Simulation summary

compound & symmetry & system & method & remark & result \\
\hline
N DB with two Si back bonds near the Si2N2O/(001) Si interface & - & 0.9 Å into the amorphous Si2N2O from interface 1, total charge +1, reaction: N-H → bare N + H in a nearby bond & HISS & one path at one site in one model; an end point may not be fully relaxed; not checked against measurements & transition-state total energy relative to the neutral passivated site plus a hole at the Si valence-band top 2.64 eV \\
baddeleyite-type HfO2 & - & Y–Cu defect pair (Y_Hf–Cu_i), charge +2, atom: O with 1 Cu at 1.82 Å, 2 Hf at 2.18 to 2.19 Å and 1 Y at 2.33 Å, 1.8 Å from the defect & r2SCAN ΔSCF & such values missed their lab check & initial-state component of the oxygen 1s XPS chemical shift, referenced to the same crystallographic site in the defect-free host 1.63 eV \\
pristine Rh(111) & - & surface Rh atom (bonded to 9 Rh, and to C of the adsorbate; level with the adsorbate-free surface's top heavy atom) beside intact adsorbed RuCp2, 1.01 nm⁻² coverage & RPBE ΔSCF on r2SCAN+rVV10 geometries & its lab check passed, but had no case like this; partly dissociated, with a bond stretched by over 18%; at best metastable, as a reacted form is lower & Rh 3d5/2 BE (vs. E_F, one-point calibration to experiment) 307.03 eV; XPS chemical shift of Rh 3d5/2 from the substrate component -0.19 eV \\
Al(CH3)I* on Al-terminated D0₂₃ (tI16) ZrAl3(110) & - & - & rev-vdW-DF2 & this method missed its lab check; some starts fell apart, so it may be short-lived & ΔE_f [Al(s), CH4(g), HI(g), H2(g) reference] -1.63 eV \\
gas-phase reaction [GaMe2(OAc)]2 → 2 GaMe2(OAc) & - & - & a collision-limit estimate on PBE0-D3(BJ) & not checked against measurements & log10 of the upper limit to the high-pressure-limit rate constant (s⁻¹) at 200 °C 10.6; log10 of the upper limit to the high-pressure-limit rate constant (s⁻¹) at 300 °C 12.0; log10 of the upper limit to the high-pressure-limit rate constant (s⁻¹) at 400 °C 13.0 \\
amorphous mixed oxide of indium, gallium and zinc in the atomic proportions 1:2:1 & - & Zn atom (bonded to 4 O; to 5 O without the defect; 1.99 Å from the defect) at an O vacancy with two H 2.2 and 4.7 Å away (charge +2; as one H on metal and a hydroxyl; the missing O was bonded to 2 In, 1 Ga and 1 Zn; the metals nearest to the vacant site are Zn at 2.0 Å, Ga at 2.1 Å, In at 2.5 Å, In at 2.9 Å and Ga at 3.2 Å) & HSE06 on r2SCAN geometries & such values missed their lab check; a learned potential made the glass & QCC C_Q for Zn-67 -14.9 MHz \\
the gas-phase protolysis TiCl4 + CH3CH2OH → Ti(CH3CH2O)Cl3 + HCl & - & - & ωB97X-D3(BJ) & - & entropy of reaction at 298 K and 1 bar 1.4 J/(mol K); reaction zero-point energy change ΔE_ZPE -10.8 kJ mol⁻¹ \\
monoclinic ZrO2 & P21/c & Ga on Zr's site next to Ta on Zr's site, charge -1, spin 1/2, about C1 symmetry, nucleus: O with 3 Zr at 2.14 to 2.25 Å and 1 Ta at 2.22 Å, 2.22 Å from the atom with the most spin & HSE06 & - & principal component of A(¹⁷O) with the smallest absolute value -1.19 MHz; ¹⁷O principal hyperfine coupling constant (middle by magnitude) 4.53 MHz; ¹⁷O HFC principal value A_ii (greatest in magnitude) 6.34 MHz; core contribution to the ¹⁷O Fermi contact term 0.06 MHz \\